Computed values

## Al₅As₃S₃ (space group Pmm2, No. 25), arsenic antisite on the aluminum site, site 1a at 0 0 0
r2SCAN with HSE06 band edges results
remark: further charges may be stable
(+2/+1) thermodynamic transition level above the valence band edge: 0.47 eV
(+2/+1) thermodynamic transition level below the conduction band edge: 1.84 eV
(+1/0) thermodynamic transition level above the valence band edge: 1.05 eV
(+1/0) thermodynamic transition level below the conduction band edge: 1.26 eV

## AlCrSbO₆ (space group P4₂nm, No. 102), (110) surface plane, terminated by 3 O, with Al₂Cr₂Sb₂O₆ beneath
r2SCAN+U results
surface energy: 1.07 J/m^2

## 2H-tungsten disulfide, nitrogen in an interstitial position
r2SCAN+rVV10 with HSE06 band edges results
zero-phonon energy for electron capture at a centre of charge 0: 0.91 eV
lattice relaxation energy for electron capture by the 0 charge state: 0.11 eV
mean phonon energy of the q → q − 1 electron-capture transition with q = 0: 32 meV
lower bound to the Huang-Rhys S factor for electron capture at a centre in charge state 0: 3.4
classical electron capture barrier ΔEb (initial charge 0): 1.49 eV
PL band maximum ħω_max for radiative capture of a CBM electron in charge state 0: 0.80 eV

## Ti₂Pt₂GaSb (space group I-42d, No. 122), (101) surface plane, Pt-terminated, with TiSb, Pt and TiGa beneath and, on the other side, TiSb-terminated, with Pt and TiGa beneath
DFT (r2SCAN) results
mean surface excess energy per unit area: 1.83 J/m^2
occupied surface-state energy referenced to the valence band top: 0.23 eV
depth of empty surface states below the conduction band minimum: 0.45 eV
directionally averaged mean tensile surface stress f: 2.0 N/m

## SrFe2(P2O7)2 (space group P-1), (001) surface, ending in half a plane of SrFe over O
r2SCAN+U results
local magnetic moment of the topmost Fe atoms: 3.82 Bohr magnetons

## Rb₄ThMo₄O₁₆ (space group C2/c, No. 15), holmium substitutional on thorium
r2SCAN with HSE06 band edges results
remark: 4f levels left out
(0/−1) thermodynamic transition level above the valence band edge: 1.46 eV
(0/−1) thermodynamic transition level below the conduction band edge: 3.69 eV

## monoclinic GaAlO3 (space group C2/m), Ga vacancy
r2SCAN with HSE06 band edges results
unpaired electron count at charge +2: 1
unpaired electron count at charge +1: 2
unpaired electron count at charge 0: 3
unpaired electron count at charge -2: 1
unpaired electron count at charge -3: 0.00

## KCdSb (space group P4/nmm, No. 129), antimony self-interstitial, in the growth that favours it most
r2SCAN+rVV10 with HSE06 band edges results
ΔHf (EF = E_VBM + Eg/2): 2.17 eV

## La2O2(CN2) (space group P-3m1), (0001) surface, ending in O over La
DFT (r2SCAN) results
surface energy: 0.91 J/m^2

## alpha-Si3N4 (space group P31c), Zn on Si's site, site 6c at 0.09 0.83 0.29, in the growth that favours it most
r2SCAN with HSE06 band edges results
remark: further charges may be stable
ΔHf (EF = E_VBM + Eg/2): 1.96 eV

## TaTe2 (space group P63/mmc), layer: kind 1 of 2
r2SCAN+rVV10 results
energy per unit area required to peel a layer from the bulk: 24.0 meV/Å^2
per-atom exfoliation energy: 95 meV/atom
single-layer electronic density of states at the Fermi energy: 0.49 per eV per atom
monolayer work function: 4.50 eV
net moment μ_net of the free-standing layer: 0.34 μB per formula unit

## Ca₅CuO₆ (space group C2/m, No. 12), (111) surface plane, Ca₂O₂-terminated, with CaCuO₂ beneath, from the bulk band edges
DFT (r2SCAN) results
ionization potential: 3.38 eV

## alpha-quartz silica (space group P3₂21, No. 154), defect pair of a hafnium substitutional on silicon and a silicon-site vacancy
DFT (r2SCAN) results
remark: the host may rearrange around Hf_Si–v_Si(-1); Hf_Si–v_Si(-4) can rearrange into a lower defect; Hf_Si–v_Si(-4) has rearranged away from the named sites; Hf_Si–v_Si(-4) may not be converged; Hf_Si–v_Si can rearrange into a lower defect
(−1/−4) thermodynamic transition level above the valence band edge: 4.95 eV

## ZrCu₂P₂ (space group P-3m1, No. 164), (10-11) surface plane, Cu-terminated, with P beneath
DFT (r2SCAN) results
surface energy: 0.75 J/m^2

## wurtzite gallium nitride, defect pair of a carbon substitutional on nitrogen and a lithium substitutional on gallium
hybrid DFT (HSE06) results
remark: C_N–Li_Ga can rearrange into a lower defect
binding energy of the complex (EF = Ev + Eg/2, positive = bound): -0.10 eV
binding energy of the complex (n-type limit, EF = Ec, positive = bound): -1.70 eV
binding energy of the complex (neutral defects, positive = bound): 1.32 eV

## NASICON-type NaHf₂(AsO₄)₃, magnesium substitutional on sodium
r2SCAN with HSE06 band edges results
FWHM at 300 K of the luminescence from hole capture by a centre of charge -1: 0.83 eV

## MgPtAu₂O₄ (space group P2/m, No. 10)
DFT (r2SCAN) results
computed band gap: 0.10 eV

## Ba₄InO (space group Cmcm, No. 63), (100) surface plane, Ba₄InO-terminated, with Ba₄InO beneath
r2SCAN+rVV10 results
work function Φ: 2.45 eV

## Mg2V2O7 (space group P-1), neutral O vacancy, site 2i at 0.32 0.26 0.23, O-rich
DFT (r2SCAN) results
energy of formation with atoms fixed at their unrelaxed positions: 5.17 eV
ΔM_tot: 2 Bohr magnetons

## PtSi₃P₂ (space group P1, No. 1)
DFT (r2SCAN) results
formation enthalpy: -0.46 eV per atom

## Sr₃Fe₂O₅Cl₂ (space group I4/mmm, No. 139), (001) surface plane, Cl-terminated, with Sr beneath
r2SCAN+U results
surface energy: 0.12 J/m^2

## cubic Y2O3 (space group Ia-3), Hf on Y's site next to interstitial H
hybrid DFT (HSE06) results
binding energy of the complex (Hf_Y• + Hᵢ• ⇌ (Hf_Y-Hᵢ)••, positive = bound): -0.31 eV
binding energy of the complex (Hf_Y• + Hᵢ′ ⇌ (Hf_Y-Hᵢ)×, positive = bound): 0.32 eV
binding energy of the complex (Hf_Y× + Hᵢ′ ⇌ (Hf_Y-Hᵢ)′, positive = bound): 0.18 eV

## BaAgSeF (space group P4/nmm, No. 129), selenium-site vacancy
DD-RSH-CAM results
(+2/+1) thermodynamic transition level above the valence band edge: 1.23 eV
(+2/+1) thermodynamic transition level below the conduction band edge: 1.78 eV
(+1/0) thermodynamic transition level above the valence band edge: 1.33 eV
(+1/0) thermodynamic transition level below the conduction band edge: 1.69 eV

## bodieite (Bi₂(SO₄)(TeO₃)₂), hydrogen in an interstitial position, in the growth that favours it most
r2SCAN with HSE06 band edges results
defect formation energy of the +1 charge state for EF at the valence band edge: -2.08 eV
defect formation energy of the 0 charge state for EF at the valence band edge: 1.60 eV
defect formation energy of the -1 charge state for EF at the valence band edge: 4.56 eV